First-principles data

HSE run on monoclinic Ga2O3, complex formed by gallium-site zinc and oxygen-site nitrogen, charge +2, spin 1, on the Ga site with 4 O at a mean 1.84 Å and the O site with 3 Ga at a mean 1.91 Å, about C1 symmetry, nucleus: O with 3 Ga at 1.85 to 1.94 Å, 2.68 Å from the atom with the most spin (remark: the ground state is unsure) finished: ¹⁷O isotropic hyperfine coupling constant = -4.18 MHz, ¹⁷O dipolar hyperfine coupling T (A∥ = a_iso + 2T) = -2.57 MHz, oxygen-17 quadrupole coupling constant (QCC) = 5.54 MHz, quadrupole asymmetry parameter = 0.43, Voronoi spin population of the atom = 0.029 electrons, atomic s spin population ρ_s (PAW sphere) = 0.001 electrons
ωB97X-D3(BJ) run on gas-phase YCl3 + SiF2 → Y(SiClF2)Cl2 insertion intermediate, off-path singlet with both the original and the newly formed bonds finished: S − ΣS(free reactants) at 298 K, 1 bar = -162.2 J/(mol K), length of the additional Y-F bond between the two reactants = 2.40 angstrom, Mayer bond order (MBO) of the additional Y–F bond linking the reactants = 0.23, Hirshfeld partial charge summed over the first reactant's atoms = 0.00 e
HSE run on wurtzite AlN [P6_3mc, hexagonal], complex formed by aluminum-site calcium and aluminum-site calcium, 0 charge state, S = 1, near-C1 symmetry finished: N↑ − N↓ summed over all Al atoms = -0.01 electrons, N↑ − N↓ summed over all Ca atoms = 0.10 electrons, N↑ − N↓ summed over all N atoms = 1.91 electrons
HSE run on interstitial H in amorphous In-Ta-O with an In/Ta atomic ratio of 5/1, average over sites (remark: a learned potential made the glass; not checked against measurements) finished: E_a,min (single proton hop to another O, q = +1) = 0.59 eV
HSE06 on r2SCAN geometries run on amorphous gallium-zinc oxide (1:1 Ga:Zn), O atom (bonded to 1 Ga and 3 Zn; 3.44 Å from the defect) at interstitial H (charge -1; as a hydroxyl; nearest metals Zn at 2.5 Å, Ga at 2.6 Å, Ga at 2.6 Å, Zn at 2.7 Å and Zn at 2.9 Å) (remark: such values missed their lab check; a learned potential made the glass; metals trap two of the electrons) finished: ¹⁷O quadrupolar coupling constant C_Q = -2.86 MHz
LAK with a full core hole on r2SCAN geometries run on amorphous phase of In-Ga-Zn-O with 1:3:2 cation stoichiometry, O atom (neighbours Ga at 1.81 Å (which has 4 O), Ga at 1.86 Å (4 O), Zn at 1.97 Å (4 O)), non-defective cell, melt-quench realization 6, spectrum broadened by 1 eV, photon energies calibrated using the experimental ZnO peak (remark: not checked against measurements; a learned potential made the glass) finished: O K-edge XAS peak cross-section (1st of 2 peaks) = 1.02 Mb, maximum cross-section σ_max of O K-edge absorption peak 2 of 2 = 1.01 Mb
HSE run on cubic Zn4SeS3 [P-43m, cubic], silicon in an interstitial position, ordered alloy (remark: a lower state may be missing; the host's gap may be too narrow; the guest may have taken a host atom's site; this method missed its lab check) finished: (4+/2+) defect level above the top of the valence band = 1.01 eV, (4+/2+) defect level below the bottom of the conduction band = 2.02 eV
rev-vdW-DF2 run on HCOO on CH2CHCHCH2-precovered Mo(110) (1.8 CH2CHCHCH2/nm²), slab cell with a surface area of 1.12 nm² (remark: this method missed its lab check on clean surfaces; the layer has a lower arrangement that the search missed) finished: E_form (ref. H2O(g), CH4(g), H2(g)) = -0.28 eV, change in adsorption energy relative to the clean surface (positive = weaker binding) = -0.13 eV
r²SCAN run on amorphous In2O3 (a-In2O3), O atom (bonded to 3 In; to 4 In without the defect; 3.65 Å from the defect) at an O vacancy (charge 0; the missing O was bonded to 4 In; nearest metals In at 2.0 Å, In at 2.1 Å, In at 2.3 Å, In at 2.8 Å and In at 3.4 Å) (remark: such values missed their lab check; a learned potential made the glass; the structure isn't a minimum in HSE06; it may ionize in a larger cell) finished: ¹⁷O quadrupolar coupling constant C_Q = 5.33 MHz, η (EFG) = 0.14
r²SCAN run on Si3Ge in the P-4m2 structure with 0.521% substitution of Si by In (1.9×10²⁰ cm⁻³), ordered (non-random) alloy, ordered array of neutral dopants, site adjacent to 2 Si and 2 Ge atoms, undoped-host r2SCAN cell, site point group C2v, SOC off (remark: not checked against measurements; another form is close in energy, and other methods may prefer it) finished: scattering potential of the dopant for valence band holes (product of cell volume and r.m.s. matrix element, wave vector change 0.40 Å⁻¹, 0.08 eV from the band edge) = 340 eV Å³
r2SCAN+rVV10 run on a shorted capacitor of polar (Pca21) Hf0.5Zr0.5O2 (001) between Ni(001) electrodes, 6 cation planes thick, ordered alloy, fcc Ni strained to fit the film, abrupt single-domain model, polarization counted from cubic fluorite (remark: not checked against measurements; rough, as the film has no bulk-like middle) finished: normalized out-of-plane polarization P/P_bulk in the middle of the film = 109 %
r2SCAN-D4//ωB97X-D3(BJ) run on ligand-exchange pathway from RuH2(O)F2 + SiH4 to RuH3(O)F + SiH3F in the gas phase (remark: not checked against measurements; a species has a lower, rearranged form) finished: molar reaction enthalpy Δ_rH at T = 298 K = -138.0 kJ/mol
PBEsol ΔSCF on r2SCAN+rVV10 geometries run on bare (0001)-oriented cobalt surface, C atom (in CH3; bonded to 3 H, and to 3 Co of the surface; one of 3 alike) of the adsorbed product of the step AlMe* → Al* + Me* (earlier: AlMe3 monomer dissociates at its bond to Me, then the fragment gives Me to the face), θ = 1.19 nm⁻² (remark: not checked against measurements; the product may have lower forms) finished: C 1s CLS (reference: C bonded to 3 H and Al in TMAl gas, WF of the adsorbate-free surface added) = -0.42 eV
PBEsol ΔSCF on r2SCAN+rVV10 geometries run on hydroxyl-covered monoclinic HfO2(-111) with OH densities of 2.3 nm⁻² (terminal) and 2.3 nm⁻² (bridging), O atom (in AlClHO; bonded to H and Al, and to Hf of the surface) of the adsorbed product of the step O-AlMeCl* + H2O → O-AlCl(OH)* + CH4 (earlier: AlMe2Cl monomer binds at O-H and loses Me as CH4), θ = 0.76 nm⁻² (remark: not checked against measurements; the product may have lower forms) finished: ΔE_B(O 1s) relative to O bound to 2 H in H2O(g) = -2.32 eV
DD-PBE0 on HSE06 geometries run on alpha-quartz SiO2 [P3221], Os on Si's site, charge -1, spin 3/2, about C2 symmetry, nucleus: O with 2 Si at 1.61 to 1.63 Å, 3.47 Å from the atom with the most spin, mean of 2 alike finished: ¹⁷O isotropic hyperfine coupling constant = 0.70 MHz, ¹⁷O dipolar hyperfine coupling T (A∥ = a_iso + 2T) = -0.20 MHz, oxygen-17 quadrupole coupling constant (QCC) = -5.89 MHz, Voronoi spin population of the atom = -0.001 electrons
optB88-vdW//rev-vdW-DF2 run on reaction TiCl4* → TiCl3* + Cl* on Al-terminated Al3Ti(110) precovered with 5.7 C2H5 per nm², slab cell with a surface area of 1.4 nm² (remark: the same calculation in rev-vdW-DF2 missed its lab check on clean surfaces' barriers; the program warned about an electronic state; the layer rearranges into a higher form than its reference, and a lower one may exist; only an estimate, as no saddle converged) finished: energy barrier for the surface reaction from the adsorbed initial state = 1.32 eV, transition-state energy relative to the gas-phase reactant = 0.79 eV
r²SCAN run on amorphous In-Ga-Zn oxide (In:Ga:Zn = 1:4:1), O atom (bonded to 1 In, 1 Ga and 1 Zn; 2.89 Å from the defect) at an O vacancy (charge 0; the missing O was bonded to 1 In, 1 Ga and 2 Zn; nearest metals Zn at 1.7 Å, In at 1.7 Å, Zn at 1.8 Å, Ga at 2.4 Å and Ga at 3.6 Å) (remark: not checked against measurements; a learned potential made the glass; with the core hole its sign may differ) finished: O 1s XPS binding energy shift (initial-state approximation) referenced to the mean of all O sites in the defect-free film = 0.10 eV, initial-state O 1s core-level binding energy shift relative to the same atom in the defect-free structure = 0.07 eV
harmonic transition-state theory on RPBE//rev-vdW-DF2 run on surface reaction SiH3N(C(CH3)(NCH3))(CH3)(ads) → SiH2N(C(CH3)(NCH3))(CH3)(ads) + H(ads) on CoSi2(110) (Co/Si termination) (remark: it probably has a faster way to split) finished: log₁₀(k_−1/s⁻¹), reverse step, per site with θ = 1 for each reacting adsorbate, T = 300 °C = 0.6, log₁₀ of the surface reaction probability per collision from the gas phase at 300 °C = -14.7
r²SCAN run on La-doped tetragonal (P42/nmc) Hf0.5Zr0.5O2 with La on 12.5% of cation sites and compensating vacancies on 3.12% of O sites, epitaxially strained to the (001) plane of the polar phase at +2% biaxial strain, in its own lowest-energy orientation, single Hf14Zr14La4O62 SQS (remark: the same calculation in r2SCAN+rVV10 missed its lab check; the polar phase is strongly distorted; the tetragonal cell is distorted, and is tetragonal only on average) finished: energy relative to the polar o-phase (Pca2_1) film = 3.1 meV per formula unit
HSE run on polar orthorhombic (Pca21) Hf0.5Zr0.5O2 with Mg on 6.25% of the cation sites and Nb on 12.5% of the cation sites, stress-free, one quasi-random Hf13Zr13Nb4Mg2O64 cell, single domain, axis 1 the long one and 3 along the polarization as counted from fluorite (remark: not checked against measurements) finished: piezoelectric tensor element e33 = -1.55 C/m2, piezoelectric tensor element e31 = -2.95 C/m2, piezoelectric tensor element e32 = -1.89 C/m2, piezoelectric tensor element e15 = -0.44 C/m2, piezoelectric tensor element e24 = 0.61 C/m2
r2SCAN+rVV10 run on β-Si3N4 (0001) slab with 6.0 surface NH2 and 6.0 surface NH per square nanometer, etch step (*N)SiF3 + H(g) → *NH + SiF3(g) (H• breaking the last Si-N back bond, from the N side; once the site has reacted with 2 HF), 1.50 nm² slab cell finished: length of the newly formed N-H bond in the product = 1.01 angstrom
HSE06 on r2SCAN+rVV10 geometries run on WSi2N4/WSi2N4 bilayer at 0° twist in AbBcBbA BcCaCcB registry, compressive normal stress of 2 GPa across the layers, letters run bottom to top, capital letters denote anions (remark: not checked against measurements) finished: Γ-point valence band edge referenced to the upper vacuum level = -5.311 eV, projected weight of the highest-energy valence band state on layer 1 from the bottom = 95 %, projected weight of the highest-energy valence band state on layer 2 from the bottom = 5 %, conduction band edge at K with respect to the vacuum level above the slab = -2.808 eV, CBM weight on layer 1 from the bottom = 0.00 %, CBM weight on layer 2 from the bottom = 100 %
r²SCAN run on cubic SrTiO3 (Pm-3m) with Nb on 3.7% of the Ti sites (6.2×10²⁰ cm⁻³), periodic array of neutral dopants, at the undoped r2SCAN lattice, no spin-orbit coupling (remark: not checked against measurements; forms that distort the whole host were lower) finished: root-mean-square matrix element for electron scattering by dopants, multiplied by the cell volume, at wavevector transfer 0.54 Å⁻¹ and 0.04 eV from the band edge = 28 eV Å³
LAK on r2SCAN geometries run on amorphous indium-zinc oxide (2:1 In:Zn), O atom (bonded to 2 In and 2 Zn; to 1 In and 2 Zn without the defect; 3.02 Å from the defect) at interstitial H (charge -1; as a hydroxyl; nearest metals In at 2.2 Å, In at 2.5 Å, Zn at 2.5 Å, In at 2.9 Å and Zn at 3.2 Å) (remark: such values missed their lab check; a learned potential made the glass; it may ionize in a larger cell; metals trap two of the electrons, and in HSE06 such forms are almost never as stable as charge +1) finished: ¹⁷O quadrupolar coupling constant C_Q = -3.14 MHz
r2SCAN+rVV10 run on H-covered diamond(111), reaction Cl(g) + H* → HCl(g) (abstraction by a radical) at a surface C atom, 0.88 nm² cell (remark: not checked against measurements) finished: ΔE_ads before reaction (negative if bound) = -1.23 eV, E(separated products) − E(separated reactants) = -0.21 eV
GGA-PBEsol run on unpassivated Ge(100) reconstructed into asymmetric dimers with p(2×2) periodicity, band of the skeletal bend at N bonded to two C and Ge (mixed with the skeletal bend at Ge bonded to three Ge and N; one mode per cell) at the reacting site after the step Hf(NEtMe)4 → Hf(NEtMe)3* + NEtMe*, 1.3 nm² per periodic cell (remark: not checked against measurements; another conformer than in r2SCAN+rVV10; the product may have lower forms) finished: I_IR per cell (E ⊥ surface) = 0.0 km/mol
rev-vdW-DF2 run on surface reaction BH3(ads) + Br(ads) → BH2(ads) + HBr(ads) on W(110) (remark: a lower path, on which other bonds change too, may exist) finished: length of the breaking B-H bond in the transition state = 4.05 angstrom, d_TS(H-Br), forming bond = 1.47 angstrom, imaginary frequency of the transition state (magnitude, rigid slab) = 25 1/cm, transition-state net Bader charge of the adsorbate = -0.69 e, ZPVE correction to the forward barrier height = -0.09 eV
r2SCAN on HSE06 geometries run on c-BN, complex formed by a missing nitrogen atom and boron-site beryllium, charge -1, spin 1/2, about Cs symmetry, nucleus: N with 4 B at 1.54 to 1.57 Å, 4.08 Å from the atom with the most spin, mean of 2 alike (remark: in a test radical the isotropic part was over 25% off the all-electron value) finished: isotropic part of the nitrogen-14 hyperfine tensor = 11.3 MHz, dipolar hyperfine coupling T of ¹⁴N (A∥ = A_iso + 2T) = 1.14 MHz
DD-PBE0 on HSE06 geometries run on α-quartz GeO2 [P3_121, trigonal], germanium-site yttrium, charge 0, spin 1/2, about C1 symmetry, nucleus: Y with 6 O at 2.04 to 3.05 Å, part of the defect, 2.48 Å from the atom with the most spin (remark: a lower, rearranged state exists; the isotropic part lacks core polarization) finished: ⁸⁹Y Fermi contact coupling a_iso = 4.83 MHz, A_dip(⁸⁹Y) (A∥ = A_iso + 2A_dip) = 0.07 MHz
r²SCAN run on Hf [P63/mmc], dissolved Ir (remark: this method missed its lab check; this route is in doubt) finished: equilibrium E_a for interstitial diffusion, from the ground-state site = 1.88 eV
rev-vdW-DF2 on r2SCAN+rVV10 geometries run on non-crystalline ZrSiO4, reaction Si-O + NH3 → Si-NH2 + H-O of one molecule with one Si-O bond, for cleavage of an individual 1.64 Å Si–O bond chosen for a low-lying transition state, target Si bearing 4 O, departing O shared by 1 Si and 2 Zr at 100° and 137° to that bond (remark: barely checked against measurements; a learned potential made the glass; other bonds change too; probably about 0.2 eV too low, to judge by coupled cluster on molecules; the search is unsure in glasses with a metal; includes the molecule's move from another atom, where it may react more easily) finished: transition-state energy above the molecule's lowest state beside the bond = 1.05 eV
r2SCAN+rVV10 run on layered hexagonal AlN alloyed with Zn and Zr (8.33% and 8.33% of the cation sublattice, respectively), flat layers imposed, lattice-matched in plane to wurtzite (0001), biaxially strained by +2%, one SQS supercell (Al40Zn4Zr4N48) finished: effective coordination number of aluminum = 3.8, d_mean(Al), bond length = 1.879 angstrom, effective coordination number of zinc = 3.9, d_mean(Zn), bond length = 2.000 angstrom, effective coordination number of zirconium = 4.4, d_mean(Zr), bond length = 2.049 angstrom